Compound  Symmetry  Method  Reflectance at 450 nm [%]  Reflectance at 550 nm [%]  Reflectance at 633 nm [%]  Reflectance at 650 nm [%]
MgZn  Cmmm  DFT (r2SCAN)  85  81  84  84
Ni$_{4}$Mg$_{8}$La  #139  DFT (r2SCAN)  64  57  56  57
ordered Ba$_{0.5}$Sr$_{0.5}$ZnBi$_{2}$  #107  r2SCAN+rVV10  54  40  37  36
Pt$_{3}$Mg$_{2}$Ba  #191  DFT (r2SCAN)  46  51  64  66
Sr2Au5Ga2  P4/mmm  DFT (r2SCAN)  59  53  64  66
Hf2AuAl  Amm2  DFT (r2SCAN)  42  43  49  50
CaPt3As  P4/nmm  DFT (r2SCAN)  55  57  57  57
ZnPdLa$_{2}$  #11  DFT (r2SCAN)  41  54  59  61